| compound | space group | case | method | remark | result |
|---|---|---|---|---|---|
| Si(100)-(2×1) with every dimer capped by one OH and one H, the OH groups aligned on one side of the row | - | C atom (in CO2; bonded to 2 O, and to Si of the surface) of reacted CO2 (inserted into a surface Si-Si bond), coverage 0.85 per nm² | r2SCAN ΔSCF on r2SCAN+rVV10 geometries | other products may be lower; less sure, as electrons probably drifted into a level that the hole pulls down | core-level C 1s binding energy (from the vacuum level of the adsorbate-free surface, calibrated to one measured line) 291.87 eV |
| elemental ruthenium | P6$_{3}$/mmc, #194 | Cu solute–vacancy exchange jump into a neighboring Ru site, 2.7 Å jump with fractional vector 1, 1, 0 | r2SCAN | not checked against measurements | energy barrier 1.16 eV |
| the gas-phase reaction ZnCl(NEt2) → Zn(NEt2) + Cl | - | - | r2SCAN-D4//PBE0-D3(BJ) | - | bond dissociation enthalpy at 298 K 447.9 kJ/mol |
| amorphous InGaZnO4 | - | O atom (bonded to 2 In, 1 Ga and 1 Zn; 2.97 Å from the defect) at an O vacancy holding two H (charge 0; as one H on metal and a hydroxyl; the missing O was bonded to 3 In; nearest metals In at 2.0 Å, In at 2.1 Å, In at 2.3 Å, Zn at 3.0 Å and Zn at 3.2 Å) | HSE06 on r2SCAN geometries | such values missed their lab check; a learned potential made the glass; it may ionize in a larger cell; includes a lasting rearrangement of the glass | quadrupole coupling C_Q of ¹⁷O -1.88 MHz |
| atomic F adsorbed on α-cristobalite SiO2(101) with 4.9 OCH3 per nm² | - | coverage 0.61 per nm² | r2SCAN+rVV10 | distant slab atoms move, so it may depend on the cell's size; at best metastable, as a reacted form is lower in r2SCAN+rVV10 | shortest bond from adsorbate F to surface Si 1.66 Å |
| Re(0001) at a terrace loading of 8.6 O/nm² | - | etch step *ReO + *O → ReO2(g) (the Re is an adatom, and takes O from the terrace), 1.05 nm² cell | r2SCAN+rVV10 | not checked against measurements; the open-shell product is less sure | reaction energy (to the separated products) 5.30 eV; desorption energy of the gaseous product (from its lowest adsorbed form found) 5.32 eV |
| gas-phase reaction Ti(iPr)4 → Ti(iPr)3 + iPr | - | - | a collision-limit estimate on CCSD(T)//PBE0-D3(BJ) | not checked against measurements | log10 of an upper bound on the high-pressure rate constant in s⁻¹ (200 °C) -8.0; log10 of an upper bound on the high-pressure rate constant in s⁻¹ (300 °C) -3.1; log10 of an upper bound on the high-pressure rate constant in s⁻¹ (400 °C) 0.3 |
| one Cu atom replacing one Si atom 3.0 Å under the Si-terminated (111) face of NiSi$_{2}$ | - | - | r2SCAN+rVV10 on rescaled rev-vdW-DF2 geometries | the same calculation in rev-vdW-DF2 missed its lab check on pure metals | substitution energy (Cu taken from solid Cu, Si returned to solid Si) -0.15 eV; segregation energy (from the like site 4.6 Å deep, negative if this site is favored) 0.12 eV |
| reactant complex of the gas-phase oxidative addition Ru(PhEt) + NH3 → RuH(PhEt)(NH2) | - | triplet; PhEt: ethylbenzene | PBE0-D3(BJ)//ωB97X-D3(BJ) (ωB97X-V for some structures) | not checked against measurements | enthalpy at 298 K relative to the separated reactants -94.0 kJ/mol |
| an isolated pair of neutral Nb and Ba atoms | - | lowest electronic state found, classical scattering by the repulsive part of the potential, by centre-of-mass energy | scalar-relativistic ωB97M-V | not checked against measurements | momentum-transfer cross section (at 100 eV) 5.64 Å²; momentum-transfer cross section (at 300 eV) 3.58 Å²; momentum-transfer cross section (at 1000 eV) 1.95 Å²; momentum-transfer cross section (at 3000 eV) 1.05 Å² |
| antipolar orthorhombic (Pbca) HfO2 with Ga on 12.5% of the cation sites and Ta on 12.5% of the cation sites | - | stress-free, one quasi-random Hf24Ga4Ta4O64 cell | HSE06 on r2SCAN+rVV10 geometries | not checked against measurements | highest filled level relative to the polar Pca21 phase's (aligned at the anions) -0.09 eV; lowest empty level relative to the polar Pca21 phase's (aligned at the anions) -0.16 eV |
| a-InGaZnO (In:Ga:Zn = 1:1:2) | - | Zn atom (bonded to 4 O; 3.15 Å from the defect) at an O vacancy (charge 0; the missing O was bonded to 2 Ga and 1 Zn; nearest metals Ga at 1.6 Å, Ga at 1.6 Å, Zn at 2.4 Å, Zn at 3.2 Å and Zn at 3.6 Å) | r2SCAN | such values missed their lab check; a learned potential made the glass | quadrupole coupling C_Q of ⁶⁷Zn -15.9 MHz; field-gradient asymmetry η 0.58 |
| rhombohedral barium metatitanate | R3m, #160 | B$_{\mathrm{Ba}}$ | HSE06 | - | distance from the B atom to its nearest neighbour, O (charge +1) 1.38 Å; displacement of the B atom from the lattice site (charge +1) 1.75 Å; distance from the B atom to its nearest neighbour, O (charge 0) 1.38 Å; displacement of the B atom from the lattice site (charge 0) 1.74 Å |
| hydrogen interstitial defect in a-In-Zn-O, In/Zn = 5/1 | - | mean over sites, Fermi level at the conduction band minimum, against ½H2 | DD-PBE0 | a learned potential made the glass; not checked against measurements | formation energy (charge +1) -1.02 eV; formation energy (charge -1, counting only the hydride at -1) 1.24 eV |
| freestanding (011)-oriented Hf$_{0.5}$Zr$_{0.5}$O$_{2}$ thin film 8 cation layers thick, cut from the ferroelectric orthorhombic Pca2_1 phase | - | polar axis c, Hf and Zr in alternate planes, with 2 H2O taken up on each face and 1 × (H⁺ taken off on the positive face and H⁺ added on the negative face) per 37 Å² cell | one-shot HSE06 on r2SCAN+rVV10 orbitals and geometries | not checked against measurements | surface energy (mean of both faces, relative to the crystal and free H2O at 0 K) 0.28 J/m2; energy relative to the bulk monoclinic (P21/c) phase and free H2O at 0 K 146.4 meV per cation; energy of the crystal that it was cut from relative to the bulk monoclinic (P21/c) phase 66.1 meV per cation |
| Br-covered RuAl(110) (4.0 Br/nm² on the terrace) | - | etch step *AlBr2 + *Br → AlBr3(g) (the Al is an adatom, and takes Br from the terrace), 1.00 nm² cell | r2SCAN+rVV10 | not checked against measurements; r2SCAN+rVV10's magnetism here may be an artefact | activation barrier 0.09 eV; overall barrier (largest rise from any state to a later one, desorption included) 2.90 eV |
| TiCl$_{4}$ adsorbed on the clean TiC(100) surface | - | coverage 0.82 per nm², intact | vdW-DF2 | the same calculation in r2SCAN+rVV10 missed its lab check | adsorption energy (negative if bound) -2.25 eV |
| inward phosphorus diffusion at Al$_{3}$Ta(110) (Al-terminated) | - | 1.4 P atoms/nm², from its most stable site on the surface to that 2.15 to 5 Å deep | r2SCAN+rVV10 on rescaled rev-vdW-DF2 geometries | not checked against measurements; the saddle leads to a state with a displaced host atom | overall barrier (without zero-point energy) 5.18 eV |
| [Ti(C$_{6}$H$_{5}$O$_{2}$)(OH)(H$_{2}$O)$_{4}$]2+ cation in aqueous media | - | octahedral, singlet, ligand bound by 1 phenolic O, protonated at phenolic O; ligand, in any protonation state: catecholate | B3LYP-D4/C-PCM with no outer waters | - | O-H bond length of the most positive H 0.973 Å; zero-point energy 563.9 kJ/mol; coordination number of Ti 6 |
| dissociative (e,2e) reaction of gas-phase YCl$_{3}$ leading to neutral YCl$_{2}$ and the Cl⁺ ion | - | - | B2GP-PLYP-D3(BJ)//ωB97X-D3(BJ) | not checked against measurements | thermochemical threshold energy at 0 K 18.12 eV |
| normal In-O bond near the amorphous SiO$_{2}$/amorphous InGaZnO$_{4}$ interface (model 2) | - | 0.4 Å into the amorphous SiO2 from interface 1, total charge 0, reaction: In-O + HF → In-F + H-O | r2SCAN | one path at one site in one model; the bonds that change differ from those named; the end is hardly a minimum; not checked against measurements | reverse barrier 0.00 eV; reaction energy (final less initial state) 1.23 eV |
| 4H-carborundum | - | Pb$_{\mathrm{Si}}$, 4H polytype, hexagonal (h) Si site, neutral | HSE06 (partly with r2SCAN force constants) + T-matrix | not checked against measurements; from a small supercell, whose images affect the defect strongly | resonant phonon-scattering frequency 3.4 THz |
| β-trisilicon tetranitride | - | P$_{\mathrm{Si}}$-V$_{\mathrm{N}}$ pair, in its lowest form at each charge | r2SCAN | not checked against measurements | relaxation volume (charge +2, Fermi level at the valence band top) -1.7 Å³; relaxation volume (charge +2, Fermi level at the conduction band bottom) 2.9 Å³; slope of the formation energy with tensile biaxial strain in the (001) plane (charge +2, Fermi level at the valence band top) -80 meV/%; slope of the formation energy with tensile strain under uniaxial stress along [100] (charge +2, Fermi level at the valence band top, minimum over orientations) -89 meV/%; slope of the formation energy with tensile strain under uniaxial stress along [100] (charge +2, Fermi level at the valence band top, maximum over orientations) 72 meV/% |
| polar orthorhombic (Pca21) ZrO$_{2}$ with Al on 6.25% of the cation sites and compensating vacancies on 1.56% of the O sites | - | stress-free, one quasi-random Zr30Al2O63 cell, single domain, axis 1 the long one and 3 along the polarization as counted from fluorite | r2SCAN | not checked against measurements; functionals disagree widely | piezoelectric constant e33 -1.07 C/m² |
| decomposition of adsorbed SiH$_{2}$N(C(CH$_{3}$)(NCH$_{3}$))(CH$_{3}$) to adsorbed SiHN(C(CH$_{3}$)(NCH$_{3}$))(CH$_{3}$) and adsorbed H over the Co/Si-terminated (100) surface of CoSi | - | - | harmonic transition-state theory on RPBE//rev-vdW-DF2 | - | log10 of the forward rate constant in s⁻¹ (200 °C) 8.8; log10 of the forward rate constant in s⁻¹ (300 °C) 9.5; log10 of the forward rate constant in s⁻¹ (400 °C) 10.0; log10 of the backward rate constant in s⁻¹ (300 °C, per site at unit coverages) 12.1 |
| H2O2 adsorbed on Si0.5Ge0.5(100), with OH on each dimer's Si and H on its Ge, on alternate sides of the row | - | coverage 0.82 per nm², intact | ωB97M-V//r2SCAN+rVV10 | not checked against measurements; one random arrangement of the alloy; at best metastable, as a reacted form is lower in r2SCAN+rVV10 | adsorption energy (negative if bound) -0.64 eV |
| neutral Mn atom interacting with a neutral Nb atom in vacuum | - | lowest electronic state found, head-on collision, by centre-of-mass energy | scalar-relativistic ωB97M-V | not checked against measurements | distance of closest approach (at 1 eV) 1.636 Å; distance of closest approach (at 3 eV) 1.526 Å; distance of closest approach (at 10 eV) 1.368 Å; distance of closest approach (at 30 eV) 1.200 Å; distance of closest approach (at 100 eV) 0.988 Å; distance of closest approach (at 300 eV) 0.794 Å |
| amorphous indium-gallium oxide (3:1 In:Ga) | - | In atom (bonded to 6 O at 2.06 to 2.34 Å), defect-free, quenched sample 4 | LAK on r2SCAN geometries | such values missed their lab check, which had only other elements; a learned potential made the glass | quadrupole coupling C_Q of ¹¹⁵In -138 MHz |
| otherwise clean InP(001) with the (2×4) mixed-dimer reconstruction | - | reaction CH3* + H* → CH4(g) (recombinative desorption) at the two atoms of one dimer (In-CH3 and P-H), 2.77 nm² cell | transition-state theory on ωB97M-V//r2SCAN+rVV10 | r2SCAN+rVV10 missed its lab check on barriers | log10 of the rate constant of crossing the barrier in s⁻¹ (400 °C) -0.6; log10 of the rate constant of crossing the barrier in s⁻¹ (550 °C) 1.8; log10 of the rate constant of crossing the barrier in s⁻¹ (700 °C) 3.5 |
| α-aluminum(III) oxide | - | Zn$_{\mathrm{Al}}$-V$_{\mathrm{O}}$ pair, charge -1, atom: O with 3 Al at 1.81 to 1.91 Å and 1 Zn at 2.06 Å, 2.1 Å from the defect | r2SCAN | - | Bader charge of O (ground state) -1.61 e; change in the Bader charge of O (from the perfect crystal) 0.07 e |
| disilicon dinitride oxide | Cmc2$_{1}$, #36 | H$_{\mathrm{i}}$, charge 0, spin 1/2, about Cs symmetry, nucleus: O with 2 Si at 1.62 to 1.63 Å, 2.81 Å from the atom with the most spin | HSE06 | this charge is never the stable one | principal ¹⁷O hyperfine value (smallest in size) 0.60 MHz; principal ¹⁷O hyperfine value (middle in size) 0.77 MHz; principal ¹⁷O hyperfine value (largest in size) -2.51 MHz; core-polarization part of the isotropic ¹⁷O hyperfine coupling 0.61 MHz |
| rocksalt MgO with 1 Mg replaced by Be in a supercell of 16 formula units | - | (001) film clamped to the lattice of TiN, space group Cm, pseudocubic axes a ≤ b, single domain at 0 K and fixed strain | LDA | not checked against measurements; r2SCAN+rVV10 missed a lab check of how strain shifts anatase's soft mode; r2SCAN+rVV10 misses the rise in permittivity seen in real (Be,Mg)O films | polarization induced by 1 MV/cm (normal to the film, in the softer sense) 0.76 μC/cm²; energy density stored at 1 MV/cm (normal to the film, in the softer sense) 0.38 J/cm³ |